Calculated properties

* SiO2(101) (α-cristobalite, single SiOH: 4.9 nm⁻²), C atom (in a molecule with no bond to the surface; bonded to 3 H and C) of intact adsorbed butanal, coverage 0.61 × 10¹⁴ cm⁻²: r2SCAN on r2SCAN+rVV10 geometries (remark: at best metastable, as a reacted form is lower) ground-state Bader charge of C 0.00 e, Bader charge on C in the core-hole state, including the charge of the hole -1.10 e, core-hole-induced increase in the adsorbate's Bader electron count (overestimates CT) 0.05